DFT results

According to r²SCAN, Sn on Si's site in α-MoSi2 (I4/mmm) (remark: not checked against measurements) has a lowest principal value of the elastic dipole (positive if it expands the crystal) of 11.7 eV, a middle principal value of the elastic dipole (positive if it expands the crystal) of 11.7 eV and a highest principal value of the elastic dipole (positive if it expands the crystal) of 15.5 eV.

According to RPBE//rev-vdW-DF2, the step in which adsorbed CH3CO and adsorbed O react to give adsorbed CH2CO and adsorbed OH on Co(0001) (remark: not checked against measurements) has a reaction energy (each species adsorbed separately) of 0.59 eV.

According to rev-vdW-DF2, the surface reaction Al(CH3)2Cl2* + TaCl4* ⟶ Ta(CH3)Cl4* + Al(CH3)Cl2* on the Al-terminated Al3Ta(110) slab (remark: this method puts whole depositions too far uphill; the program warned about an electronic state) has a reaction energy (each species adsorbed separately) of 0.38 eV.

According to ωB97M-V//ωB97X-D3(BJ), the gas-phase dissociative electron attachment e⁻ + AuMe(PF3) → Au(PF3)⁻ + CH3 (remark: not checked against measurements) has a thermochemical threshold energy at 0 K of 1.43 eV.

According to r²SCAN, the coherent interface of Cu(111) with two sheets of h-BN (matched at 1:1 surface cells, rotated by 0°, BN strained by 0.7% and 0.7%) (remark: not checked against measurements; an idealized interface) has a work of cleaving inside the Cu, leaving its interfacial layer attached of 2.74 J/m².

At the ωB97M-V//ωB97X-D3(BJ) level, gas-phase fragmentation of the SiH2⁻ anion to H⁻ and neutral SiH (remark: not checked against measurements) shows a dissociation energy at 0 K of 3.49 eV.

According to r²SCAN, the C-As pair (C_i–As_Si) in diamond cubic Si (Fd-3m, #227) (in its lowest form at each charge) has a relaxation volume (charge 0) of 8.8 Å³, a slope of the formation energy with tensile biaxial strain in the (001) plane (charge 0, minimum over orientations) of -154 meV/%, a slope of the formation energy with tensile biaxial strain in the (001) plane (charge 0, maximum over orientations) of 106 meV/%, a slope of the formation energy with tensile strain under uniaxial stress along [110] (charge 0, minimum over orientations) of -90 meV/% and a slope of the formation energy with tensile strain under uniaxial stress along [110] (charge 0, maximum over orientations) of 89 meV/%.

At the PBE0-D3(BJ)/SMD//B3LYP-D4 with 12 explicit outer waters level, the ionization equilibrium CH2O2 ⇌ H⁺ + CHO2⁻ (aqueous) (ligand, in any protonation state: formate) (remark: the method's mean absolute error on like measurements is 1.6 log units) shows a pKa at 25 °C of 0.9.

According to ωB97M-V//PBE0-D3(BJ), the gas-phase reaction La(OEt)3 → La(OEt)2 + OEt (remark: not checked against measurements) has a bond dissociation enthalpy at 298 K of 448.3 kJ/mol, a Gibbs energy of reaction at 298 K and 1 bar of 400 kJ/mol, a Gibbs energy of reaction at 500 K and 1 bar of 363 kJ/mol and a Gibbs energy of reaction at 700 K and 1 bar of 326 kJ/mol.

According to rev-vdW-DF2//r²SCAN+rVV10, the reaction O-SiH(NMe2)2* + NH3 → O-SiH(NH2)(NMe2)* + HNMe2 (co-reactant's ligand exchange; following O-H* + SiH(NMe2)3 → O-SiH(NMe2)2* + HNMe2; the grafted Si is bonded to one O of the surface) on α-cristobalite SiO2(101) with 4.9 single silanols per nm² (1.63 nm² cell) (remark: not checked against measurements) has an adsorption energy before reaction (negative if bound) of -0.66 eV, a reaction energy (from the separated reactants to the separated products) of 0.27 eV, a reaction energy (from the separated reactants to the separated products, at the best site found) of -0.06 eV, a reaction energy (from the separated reactants to the adsorbed products, before desorption) of -0.46 eV and a desorption energy of the gaseous product of 0.74 eV.

According to LAK + Boltzmann transport, silicon adsorption system on bcc tungsten (100) with one adsorbed atom per cell (161 Å² surface cell) (remark: the same calculation in r2SCAN missed its lab check; the bare face reconstructs in this cell) has a diffuseness 1 - p of electron scattering (share of drift momentum lost, 0 if specular) of 0.612, an added resistivity times thickness per surface of a thick film of 14.04 μΩ cm nm, a diffuse-scattering cross-section per defect of 40.4 Å² and a rise in resistivity times thickness over the clean surface's, scaled to one defect per nm² of 9.25 μΩ cm nm.

At the PBE0-D3(BJ) level, gaseous MoCpEt(CO)3 shows a dipole moment of 3.92 D, a HOMO energy of -6.39 eV, a computed HOMO-LUMO gap of 5.13 eV, a zero-point energy of 462.6 kJ/mol, a standard entropy at 298 K of 500 J/(mol K) and a harmonic wavenumber of the strongest infrared band of 2040 cm-1.

At the r²SCAN with HSE06 band edges level, a B atom occupying a N lattice site in ordered Sc0.125Al0.875N (Cm, #8) (an ordered alloy, on the 2a site with 4 Al neighbours at a mean 1.94 Å) shows a zero phonon line (hole capture at charge -1) of 2.78 eV, a relaxation energy (hole capture at charge -1) of 0.70 eV, a mean phonon energy (hole capture at charge -1) of 68 meV, a lower bound on the Huang Rhys factor (hole capture at charge -1) of 10.3, a classical barrier to nonradiative capture (hole capture at charge -1) of 1.56 eV and an emission width at 300 K (hole capture at charge -1) of 0.55 eV.

At the harmonic transition-state theory on RPBE//rev-vdW-DF2 level, SiCl3OCH3* → CH3O* + SiCl3* on Si-terminated TaSi2(10-12) (remark: DFT didn't follow the whole path) shows a log10 of the backward rate constant in s⁻¹ (300 °C, per site at unit coverages) of 1.3 and a log10 of the reaction probability per collision from the gas (300 °C) of -15.9.

At the r²SCAN ΔSCF on r²SCAN+rVV10 geometries level, a C atom (bonded to H, O and C, and to Ti of the surface) of intact adsorbed benzaldehyde on TiN(111), with a full layer of O in the places of the next N, and H on one O in three (coverage 1.08 per nm²) (remark: its lab check passed, but had no case like this; an idealized termination; a bond of the surface opens) shows a core-level C 1s binding energy (from the Fermi level, calibrated to one measured line) of 284.94 eV.

According to HSE06 on r²SCAN geometries, an O atom (bonded to 1 In and 3 Zn at 1.92 to 2.05 Å) in In-Ga-Zn oxide (amorphous, 2:1:2 metal atomic ratio) (defect-free, quenched sample 1) (remark: such values missed their lab check; a learned potential made the glass) has a quadrupole coupling C_Q of ¹⁷O of 1.63 MHz.

At the DD-r²SCAN level, the vacancy-O pair (V_Si–O_C) in 4H-SiC (in its lowest form at each charge) (remark: not checked against measurements) shows a transition level above valence band (+1/0) of 1.22 eV, a pressure coefficient of the transition level's height above the valence band (+1/0) of -8 meV/GPa and a pressure coefficient of the transition level's depth below the conduction band (+1/0) of 11 meV/GPa.

According to r²SCAN+rVV10, monoclinic (P21/c) ZrO2 with Mg on 6.25% of the cation sites and compensating vacancies on 3.12% of the O sites (clamped to the polar phase's (001) plane at -2% biaxial strain, in its own lowest orientation, one quasi-random Zr30Mg2O62 cell) has a mean Bader charge of Mg of 1.76 e, a mean Bader charge of Zr of 2.67 e and a mean Bader charge of O of -1.35 e.

According to B3LYP-D4/C-PCM, the first transition state in the aqueous cleavage of the Si-O bond of SiF3-OH by acid hydrolysis with H3O⁺ (3 further explicit waters, etchant at 1 mol/L, associative path; at this point: Si-O forms) has a Si-O distance (bond to the leaving group) of 1.617 Å, a magnitude of the imaginary frequency of 105 cm-1, a Si-O distance (forming bond) of 2.226 Å and an angle between the forming bond and the bond to the leaving group of 84 degrees.

According to one-shot HSE06 on r²SCAN+rVV10 orbitals and geometries, a freestanding (101)-oriented tetragonal HfO2 (P42/nmc) thin film with a thickness of 5 cation layers (indexed on a 3.6 × 3.6 × 5.2 Å cell, with 3 NH3 taken up on each face per 45 Å² cell) (remark: this method missed its lab check; it may have no barrier to the lower form; sensitive to the arrangement of H; only metastable; the k-mesh can miss a band edge) has an ionisation energy (from the bulk band edge, mean of both faces) of 5.93 eV.

According to r²SCAN+rVV10, the etch step *Ga + *OH + HF(g) + H2O(g) → *Ga-F + H2O(g) + H2O(g) (HF turning OH into H2O, with H2O as the proton's relay, with its F going to Ga) on amorphous InGaZnO4 with 6.9 OH per nm² (1.16 nm² cell) (remark: one patch of a glass that a learned potential made; the surface is metastable, as it has a lower form) has a zero-point correction to the co-adsorption energy of both molecules before reaction of 0.17 eV and a zero-point correction to the reaction energy (from the separated reactants to the separated products) of 0.00 eV.

According to r²SCAN+rVV10 on rev-vdW-DF2 geometries, an ordered monolayer of the thiol C11H24S (R-SH → RS* + ½ H2, R = undecyl) on (111) face of bare copper (remark: this kind of calculation missed its lab check; without the metal adatoms that real thiolates bind) has a packing density with the lowest energy per molecule (out of 3.64, 4.55 and 5.21) of 3.64 molecules/nm².

At the HSE06 level, BaNb4O6 (P4/mmm, #123) (r2SCAN structure) shows a product ρλ of resistivity and mean free path (constant mean free path, along a) of 27.0 ×10⁻¹⁶ Ω m², a product ρλ of resistivity and mean free path (constant mean free path, along c) of 30.5 ×10⁻¹⁶ Ω m² and a product ρλ of resistivity and mean free path (constant mean free path, from the conductivity's mean over directions) of 28.0 ×10⁻¹⁶ Ω m².

At the r²SCAN+rVV10 level, a C atom (bonded to 3 H and Al, and to Rh of the surface; one of 2 alike) of intact adsorbed AlMe3 on clean (111) surface of rhodium (coverage 1.01 per nm²) shows a shortest bond length C-H of 1.09 Å, a longest bond length C-H of 1.10 Å, a bond length C-Al of 2.29 Å, a bond length C-Rh (to the surface) of 2.15 Å and a height above the adsorbate-free surface's top heavy atom of 2.3 Å.

According to LDA, anatase-phase TiO2 in which 2 In and 1 W replace Ti atoms in a cell of 8 formula units (lowest arrangement found, stress-free, space group P1, the ideal anatase cell's axes a ≤ b) (remark: the same calculation in r2SCAN+rVV10 missed its lab check; the cell is polar, so this may be a frozen ferroelectric's response) has a soft-mode frequency along a of 130 cm-1, a soft-mode frequency along b of 42 cm-1, a soft-mode frequency along c of 390 cm-1, a soft-mode share of the ionic permittivity along a of 0.29, a soft-mode share of the ionic permittivity along b of 0.32 and a soft-mode share of the ionic permittivity along c of 0.12.

At the transition-state theory on r²SCAN+rVV10 level, the reaction HfCp(NMe2)3 → C11H22HfN3* + H* (by C-H scission; HfCp(NMe2)3 = (cyclopentadienyl)tris(dimethylamido)hafnium) at a full inhibitor layer of butanal (bound by butanal → C4H7O* + ½ H2; 3.8 per nm²) on bare ruthenium(0001) (1.57 nm² cell, gas at 10 Pa) (remark: not checked against measurements; an unconfirmed saddle; with estimated vibrations) shows a Arrhenius activation energy of the reaction from the adsorbed state (250 °C) of 0.95 eV, a log10 of the prefactor of the reaction from the adsorbed state in s⁻¹ (250 °C) of 8.4, a log10 of the rate constant of the reaction from the adsorbed state in s⁻¹ (250 °C) of -0.8 and a log10 of the reaction probability per collision (250 °C) of -13.6.

At the r²SCAN level, an O atom (neighbours In at 2.04 Å (which has 4 O), In at 2.08 Å (6 O), In at 2.15 Å (5 O); 2.31 Å from the defect) at an O vacancy (charge 0; the missing O was bonded to 4 In; nearest metals In at 1.8 Å, In at 2.0 Å, In at 2.6 Å, In at 3.0 Å and In at 3.7 Å) in amorphous In2O3 (a-In2O3) (remark: not checked against measurements; a learned potential made the glass; it may ionize in a larger cell; with the core hole its sign may differ) shows an initial-state O 1s binding-energy shift (relative to its element's mean in the defect-free film) of 0.49 eV and an initial-state O 1s binding-energy shift (relative to the same atom without the defect) of 0.59 eV.

At the LAK on r²SCAN geometries level, a Ga atom (bonded to 5 O at 1.84 to 2.16 Å) in In-Ga-Zn oxide (amorphous, 1:3:2 metal atomic ratio) (defect-free, quenched sample 4) (remark: such values missed their lab check; a learned potential made the glass) shows a quadrupole coupling C_Q of ⁷¹Ga of 22.6 MHz.

According to PBEsol, perovskite SrHfO3 with 1 Sr for Hf and 1 O vacancy in 8 formula units (lowest arrangement found, stress-free, space group P1, pseudocubic axes a ≤ b ≤ c, single domain at 0 K and fixed strain) (remark: not checked against measurements) has a permittivity between fields of ±1 MV/cm (along b) of 30.4, a polarization induced by 1 MV/cm (along b, in the stiffer sense) of 2.58 μC/cm², an energy density stored at 1 MV/cm (along b, in the stiffer sense) of 1.29 J/cm³, a polarization induced by 1 MV/cm (along b, in the softer sense) of 2.62 μC/cm² and an energy density stored at 1 MV/cm (along b, in the softer sense) of 1.31 J/cm³.

At the r²SCAN ΔSCF on r²SCAN+rVV10 geometries level, a C atom (bonded to 2 H and 2 C) of intact adsorbed EtCOOH on clean (110) surface of molybdenum (coverage 0.89 per nm²) (remark: its lab check passed, but had no case like this) shows a core-level C 1s binding energy (from the Fermi level, calibrated to one measured line) of 285.24 eV.

At the r²SCAN+rVV10 level, SiBr4 on unpassivated RuAl(110) (coverage 1.00 per nm², intact) (remark: this method missed its lab check; at best metastable, as a reacted form is lower in r2SCAN+rVV10) shows an adsorption energy (negative if bound) of -1.26 eV.

According to HSE06 on r²SCAN+rVV10 geometries, Ga-substituted Al0.83Sc0.17N in the rocksalt structure (Ga cation-site fraction 16.7%) (stress-free, one quasi-random Al32Sc8Ga8N48 cell) (remark: this method missed its lab check) has a computed band gap (counting any defect levels) of 3.62 eV.